Simulation summary

compound & space group & method & result \\
\hline
C13H14N2O3 & P-1 & r²SCAN+rVV10 & effective mass m_n* for electrons 3° away from the a axis 6.4 m_0; electron effective mass at 3° from the c axis 33 m_0 \\
Li2PdI6 & P-31m & r²SCAN+rVV10 & conduction-band effective mass parallel to the ab plane 2.2 m_0; m_e*[001] 1.4 m_0 \\
C32H34N4O6 & P-1 & r²SCAN+rVV10 & conduction-band effective mass along a 0.69 m_0; conduction-band effective mass 11° off the ac-plane normal 26 m_0 \\
Cs3V2Cl9 & P6_3/mmc & r²SCAN+U+rVV10 & conduction-band effective mass parallel to the ab plane 5.0 m_0 \\